DFT results

Crystal & System & Method & Remark & (-1/-2) charge transition level above the a-InGaZnO4 VBM [eV] \\
\hline
C_O close to the interface of the a-SiO2/a-InGaZnO4 heterostructure, model no. 2 & 6.6 Å into the a-InGaZnO4 from interface 1 & HSE06 & one site in one model; a metastable level; the glass itself may hold the carrier; this method missed its lab check & 2.15 \\